DFT results

[r²SCAN+D3(BJ)-ATM] WGeSi (P4mm, #99): DOS near E_F (about ±0.4 eV) = 0.157 states/eV per atom
[PET-OMat-S (machine-learned potential)] Ba2SrFeO6 (I4/m), (100) surface, 8.8 Å film: surface formation energy = 0.92 J/m2
[HSE06 hybrid DFT] ordered CaMg1.5Zn0.5 (10-10) (P63/mmc, #194), 5.3 Å thick film: theoretical band gap = 0.00 eV
[PBEsol+SOC] Ni2Si, (100) film, about 8 Å thick, with Co for the outermost Ni: theoretical band gap = 0.00 eV
[PET-MAD-S 1.6 (machine-learned potential)] Bi2Sc2La2P (I4/mmm, #139): bulk elastic modulus = 59 GPa
[r2SCAN meta-GGA] NiCo4RhIr2 (P4/mmm, #123), neutral point defect Rh_Ir (next to 8 Co and 4 Ni), 32-atom supercell: DOS near E_F (about ±0.4 eV) = 0.916 states/eV per atom, spin polarization ratio near the Fermi energy = -49.28 %, largest local magnetic moment (spin contribution) = 2.177 μB
[DFT (PBEsol)] ordered Sc0.4In0.4Ga0.2N (Immm, #71) (remark: doubtful): hole effective mass m_h* harmonically averaged over directions = 0.476 m0
[MACE-MPA-0 (machine-learned potential)] PtRhMo (I4mm, #107): lowest zone-center optical phonon frequency (negative if imaginary) = 106.5 1/cm
[HSE06 hybrid DFT] Fe2P2O7 (P21/c): theoretical band gap = 3.99 eV
[PET-OMat-S (machine-learned potential)] CuCo2Sc4 (R-3m, #166): V/N = 17.6 Å^3/atom
[DFT-LDA] Zr4N4BrClI2 (Fmm2) (remark: doubtful): hole effective mass m_h* harmonically averaged over directions = 0.427 m0
[r²SCAN+SOC] GaMnV (I4mm, #107), neutral point defect v_Ga, 27-atom supercell: DOS near E_F (about ±0.4 eV) = 0.727 states/eV per atom